Calculated properties

| crystal | system | functional | remark | increase in resistance-area product over the clean boundary [fΩ m²] | RA product [fΩ m²] | mean probability of electron backscattering at the interface [%] | Landauer conductance per unit cross-sectional area [×10¹⁵ S/m²] |
|---|---|---|---|---|---|---|---|
| S at the symmetric Σ5 (310)[001] tilt GB in Mo (bcc) | interstitial solute, areal density 1.27 nm⁻² | PBEsol + Landauer transport | the same calculation in r2SCAN missed its lab check on pure metals' clean boundaries; may not be converged | 0.111 | 0.749 | 48.7 | 0.6496 |